GGA-PBEsol run on KCuTe (potassium copper telluride) (space group P63/mmc) finished: calculated largest Eg near the Fermi energy = 0.656 eV, calculated E_gap (HOMO-LUMO) = 0.656 eV
r²SCAN+D3(BJ) run on AsP (space group R-3m), two-dimensional (2D) nanosheet, 3 layers (remark: doubtful) finished: electron work function = 3.9 eV
r²SCAN run on SrSi2-type BaSi2, V_Si^0, 48-atom cell, Ba-rich finished: ΔEf = 0.4 eV
r²SCAN run on K2CuPbN6O12 (space group Fmmm), neutral Pb-on-K antisite, 44-atom cell (remark: doubtful: this method may have relaxed the cell to another structure than the given one) finished: density of electronic states g(E) within roughly 0.4 eV on either side of the Fermi level = 0.114 states/eV per atom, DOS spin polarization near EF = -33.45 %
AM05 run on Y3PBi2 (space group P-3m1), (10-10)-oriented surface, 14.6 Å film (remark: doubtful: it includes the strain energy of another functional's geometry) finished: surface energy γ = 1.3 J/m2
GGA-PBEsol run on Ta6W5Ru (space group Immm), neutral W vacancy (site 1 of 3), 24-atom cell, from the pure elements (remark: doubtful: it relaxed to a cell whose proportions differ from the given one's by over 8%) finished: ΔEf = 3.0 eV
AM05 run on Cs2CuAuI6 (cesium copper gold iodide) (space group I4/mmm), V_I^0 (6-fold site), 30-atom cell finished: total spin magnetic moment of the cell = 1 μB, maximum site-projected spin moment = 0.247 μB
SevenNet-0 (machine-learned potential) run on RuIrCo4 (space group Amm2) finished: shear modulus (VRH average) = 49.99 GPa, aggregate Young's modulus Y (VRH) = 139.8 GPa, νH = 0.399, polycrystalline longitudinal sound velocity = 4.993 km s⁻¹, transverse elastic wave velocity in the polycrystal = 2.051 km s⁻¹, θD^el = 299.2 K